Calculated properties

Zn$_5$Sm (P6/mmm) by BEEF-vdW => calculated energy band gap 0.00 eV
NiPSiO (Pmc2$_1$) by DFT-LDA => calculated energy band gap 0.00 eV
TiSiC$_2$ (P6$_3$mc) by B3LYP => calculated energy band gap 2.47 eV
BaO (P63mc) by GLLB-SC => calculated energy band gap 5.46 eV; vs expt.: BaO (NaCl structure, Fm-3m): band gap 3.98 eV (2 K, direct, at X)